Computed values

ordered Ga$_{0.2}$In$_{0.8}$As$_{0.2}$P$_{0.2}$Sb$_{0.6}$ (Pm) | r2SCAN meta-GGA | enthalpy of mixing ΔH$_{mix}$ from the R3m end members GaIn$_{4}$As$_{2}$Sb$_{3}$ and GaIn$_{4}$P$_{2}$Sb$_{3}$ -0.214 meV per atom